Simulation summary

Crystal & Symmetry & Theory & Remark & Lowest optical phonon at the zone centre (negative if imaginary) [cm⁻¹] \\
\hline
N2ScY & C2/m & PET-MAD-S 1.6 (machine-learned potential) & - & 137.0 \\
AgSr4 & I4/m & PET-OMat-S (machine-learned potential) & - & 40.30 \\
Cu2La3Ni7 & C2/m & DFT (PBEsol) & doubtful: it relaxed to a cell whose proportions differ from the given one's by over 8% & 55.13 \\
CoFe7 & P-6m2 & DFT (r2SCAN) & - & 83.00 \\